GeH12SiSr2 in R-3m by PBEsol → static dielectric constant 13.1
InN2SbTi4 in P-6m2, neutral indium antisite on the antimony site, 32 atoms per supercell, pure elements as reference by PET-OMAD-S (machine-learned potential) → formation energy -0.24 eV
D019 Fe3Ga in P63/mmc, Pd substituting for Fe, 1 in 18 by MACE-MPA-0 (machine-learned potential) → substitution energy -0.21 eV
As4Ba2Ga2Mg in C2/m by r2SCAN → mean distance from Ba to its 7 nearest neighbours 3.395 Å
As3In8P5 in Cm, gallium incorporated on the indium sublattice (site 4 of 6), Ga doping level: 12.5% by HSE06 → lattice constant a 11.82 Å, lattice constant b 8.370 Å, lattice constant c 10.26 Å, mean distance from the doped site to its 4 nearest neighbours 2.411 Å, change in volume per atom -2.862 %
MoTa4V, thin (110)-oriented layer, thickness ~9 Å, Cr replacing the outermost V atoms by PBEsol → calculated band gap 0.00 eV
CoFe2Ni9 in P4/mmm, manganese incorporated on the cobalt sublattice, 1 of 4 replaced by r2SCAN+rVV10 → density of states within about 0.4 eV of the Fermi level 0.713 states/eV per atom, spin polarisation near the Fermi level -61.74 %, net spin moment of the cell 59.95 μB, largest spin moment on one atom 3.635 μB
Rb2TiBr4I2 in C2/m by PBEsol (remark: doubtful) → static dielectric constant 11.2